{"formula": "HfO2(001) (monoclinic, clean surface)", "case": "surface Hf atom (bonded to 6 O; 0.7 Å below the adsorbate-free surface's top heavy atom) beside intact adsorbed Mo(CO)6, coverage 0.95 × 10¹⁴ cm⁻²", "xc": "PBEsol ΔSCF on r²SCAN+rVV10 geometries", "remark": "its lab check passed, but had no case like this; the surface is metastable, as it has a lower form; a bond of the surface opens; less sure for a transition metal in a compound", "XPS chemical shift of Hf 4f7/2 from the substrate component [eV]": -0.44}